formula, system, functional, remark, emission width at 0 K (electron capture at charge -1) [eV], emission width at 0 K (hole capture at charge -2) [eV]
gallium arsenide (GaAs), "Au incorporated on the Ga sublattice, net spin 1 μB at charge -1 and 0 μB at charge -2", HSE06, such values missed their lab check, 0.10, 0.10